First-principles data

## gaseous Ca(mmp)2, mmp: 1-methoxy-2-methyl-2-propoxo
PBE0-D3(BJ) results
shortest center-to-ligand Ca-O distance: 2.129 angstrom
max. Ca-O bond length (central atom to ligand): 2.386 angstrom
IAO charge on the central Ca: 1.82 e
Q_Bader of the central Ca: 1.63 e